We ran r2SCAN on r2SCAN+rVV10 geometries on a surface N atom (bonded to 2 H and Si, and to Zr of the adsorbate; 0.1 Å above the adsorbate-free surface's top heavy atom) beside the adsorbed product of the step N-Zr(NMe2)3* + NH3 → N-Zr(NH2)(NMe2)2* + HNMe2 (earlier: Zr(NMe2)4 binds at N-H and loses NMe2 as HNMe2) on β-Si3N4(0001) with 6.0 NH2 and 6.0 NH per nm² (coverage 0.67 per nm²) (remark: the product may have lower forms) and found that its Bader effective charge of nitrogen in the ground state is -1.61 e and its atoms-in-molecules (AIM) charge on N with the core vacancy present and its charge counted is -1.44 e.